Compound  System  Theory  Remark  Result
bare Cu(111)  reaction [C7H5O2]* + HfCl4 → Cl* + [C7H5O2]HfCl3* at a full inhibitor layer of benzoic acid (bound by PhCOOH → C7H5O2* + ½ H2; 5.4 per nm²), 1.48 nm² cell  r2SCAN+rVV10  not checked against measurements; a chelated product may be lower; includes a rearrangement of the surface  reaction energy (from the separated reactants to the adsorbed products) -0.71 eV
amorphous SiO₂ film surface with an areal OH density of 4.1/nm²  reaction O-H* + Mo(MeCp)(CO)2(NO) → O-Mo(CO)2(NO)* + MeCpH (Mo(MeCp)(CO)2(NO) = dicarbonyl(methylcyclopentadienyl)(nitrosyl)molybdenum) at a full inhibitor layer of acetic acid (bound by AcOH + OH* → C2H3O2* + H2O; 3.4 per nm²), less one molecule per cell,, supercell area of 1.45 nm²  ωB97M-V//r2SCAN+rVV10  not checked against measurements; one patch of a glass that a learned potential made; the slab has a lower form  reaction energy (from the separated reactants to the adsorbed products) -0.19 eV; reaction energy (from the separated reactants to the separated products) 0.26 eV
pristine Ru(0001)  reaction [C3H4F3S]* + HfCl4 → Cl* + [C3H4F3S]HfCl3 at a full inhibitor layer of CF3C2H4SH (bound by CF3C2H4SH → C3H4SF3* + ½ H2; 5.7 per nm²), supercell area of 1.57 nm²  rev-vdW-DF2//r2SCAN+rVV10  not checked against measurements  reaction energy (from the separated reactants to the separated products) 0.73 eV
amorphous HfO2 with 6.7 OH per nm²  reaction [CH3S]* + HfCl4 → Cl* + [CH3S]HfCl3 at a full inhibitor layer of methanethiol (bound by MeSH + OH* → CH3S* + H2O; 3.3 per nm²), 1.19 nm² cell  r2SCAN+rVV10  not checked against measurements; in the adsorbed product the ligand only bridges to the surface; one patch of a glass that a learned potential made  reaction energy (from the separated reactants to the adsorbed products) -1.21 eV
bare Mo(110)  reaction C8H17S* → C8H16 + SH* at a full inhibitor layer of 1-octanethiol (bound by OctSH → C8H17S* + ½ H2; 5.9 per nm²), 1.54 nm² cell  rev-vdW-DF2//r2SCAN+rVV10  r2SCAN+rVV10 missed its lab check on layers' densities and losses  reaction energy (to the adsorbed products) 1.50 eV; reaction energy (to the separated products) 2.14 eV; desorption energy of the gaseous product 0.63 eV
clean (100)-oriented TiN surface  reaction Mo(cht)(CO)3 → C10H7MoO3* + H* (by C-H scission, on the surface's metal atoms; Mo(cht)(CO)3 = tricarbonyl(cycloheptatriene)molybdenum) at a full inhibitor layer of pyridine (bound by pyridine → C5H4N* + ½ H2; 4.5 per nm²), supercell area of 1.78 nm²  optB88-vdW//r2SCAN+rVV10  not checked against measurements; other bonds change too  reaction energy (from the separated reactants to the adsorbed products) 0.92 eV
pristine W(110)  reaction [C4H9S]* + AlCl3 → Cl* + [C4H9S]AlCl2* at a full inhibitor layer of butanethiol (bound by BuSH → C4H9S* + ½ H2; 6.1 per nm²), supercell area of 1.48 nm²  optB88-vdW//r2SCAN+rVV10  not checked against measurements; other bonds change too  reaction energy (from the separated reactants to the adsorbed products) 0.45 eV; reaction energy (from the separated reactants to the separated products) 2.25 eV
amorphous MoO3 with 4.1 OH per nm² (a model of molybdenum's native oxide)  reaction O-[C4H12NSi]* + MoCl5 → O-MoCl4* + [C4H12NSi]Cl at a full inhibitor layer of bis(dimethylamino)dimethylsilane (bound by SiMe2(NMe2)2 + H* → SiC4H12N* + C2H7N; 2.0 per nm²), less one molecule per cell,, 1.46 nm² cell  rev-vdW-DF2//r2SCAN+rVV10  not checked against measurements; one patch of a glass that a learned potential made  reaction energy (from the separated reactants to the adsorbed products) -0.31 eV; reaction energy (from the separated reactants to the separated products) 0.25 eV
a-Si₃N₄ with 4.3 NH₂/nm² and 4.3 NH/nm²  reaction N-H* + Ru(tmm)(CO)3 → N-Ru(CO)3(tmm·H)* (Ru(tmm)(CO)3 = tricarbonyl(trimethylenemethane)ruthenium) at a full inhibitor layer of 1,2-ethanedithiol (bound by ethanedithiol + NH2* → C2H5S2* + NH3; 3.4 per nm²), less one molecule per cell,, supercell area of 1.16 nm²  optB88-vdW//r2SCAN+rVV10  not checked against measurements; its edge-sharing tetrahedra may be unusually reactive; one patch of a glass that a learned potential made; the reference layer relaxed to a lower form; the slab has a lower form  reaction energy (from the separated reactants to the adsorbed products) 0.08 eV
F-terminated amorphous Al₂O₃ (7.2 F nm⁻²)  reaction Mo(PhEt)2 → Mo(PhEt)* + PhEt (Mo(PhEt)2 = bis(ethylbenzene)molybdenum), supercell area of 2.22 nm²  HSE06-D3(BJ)//r2SCAN+rVV10  not checked against measurements; a structure isn't fully relaxed; its electronic state is in doubt; one patch of a glass that a learned potential made; the slab has a lower form  reaction energy (from the separated reactants to the adsorbed products) 1.03 eV; reaction energy (from the separated reactants to the separated products) 1.71 eV; desorption energy of the gaseous product 0.68 eV
H-passivated Si(110) with a single H bonded to every outermost Si atom  reaction Si-H* + HfCp(NMe2)3 → Si-Hf(NMe2)3* + CpH (HfCp(NMe2)3 = (cyclopentadienyl)tris(dimethylamido)hafnium), supercell area of 1.25 nm²  rev-vdW-DF2//r2SCAN+rVV10  not checked against measurements  reaction energy (from the separated reactants to the separated products) 0.70 eV